Calculated properties

## SiO$_2$(101) surface in the α-cristobalite phase with a silanol number of 4.9 OH/nm² (single silanols), etch step (*O)SiF3 + CF2(g) → SiF3-CF2-*O (CF2 inserting into the Si-O back bond; once the site has reacted with 2 HF), 1.63 nm² supercell
r²SCAN+rVV10 results
remark: this method missed its lab check on barriers
activation barrier (from the adsorbed state): 0.72 eV
transition-state energy (relative to the separated reactants): 0.31 eV
reverse barrier: 1.20 eV

## bare W(110), reaction Mo(C6H6)2 → Mo(C6H6)* + C6H6* at a full inhibitor layer of acetic acid (bound by AcOH → C2H3O2* + ½ H2; 7.4 per nm²), less one molecule per cell,, 1.48 nm² cell
optB88-vdW//r²SCAN+rVV10 results
remark: not checked against measurements; a lower path may exist; a surface atom is drawn up, over an unknown barrier; from a constrained structure, not a true saddle; the inhibitors move aside, over an unknown barrier
activation barrier (from the adsorbed state): 8.38 eV